Simulation summary

r2SCAN0 gives LaYV2O8 (I-4) a mixing energy relative to YVO4 and LaVO4 in the I41/a structure of 14.48 meV atom⁻¹.